Computed values

crystal & space group & system & method & remark & result \\
\hline
Te & R$\bar{3}$, no. 148 & at p = 0.5 GPa & LDA & - & frequency of the lowest Γ-point optical mode (negative values denote imaginary frequencies) 66.45 cm⁻¹ \\
CaAg$_2$P & Cm, no. 8 & - & PBEsol & doubtful: the differences between the cells may be largely numerical noise or rounding & direction-averaged Drude plasma frequency 3.530 eV; directionally averaged resistivity–mean free path product 20.04 10⁻¹⁶ Ω m² \\
LaYRu$_2$Ge$_2$Si$_4$ & Amm2, no. 38 & - & PET-OMat-S (machine-learned potential) & - & cell volume per atom 18.4 A^3/atom \\
wurtzite-derived Zn$_2$PN$_3$ & - & -2% [100] uniaxial strain & HSE06 & - & computed lowest direct bandgap 4.931 eV \\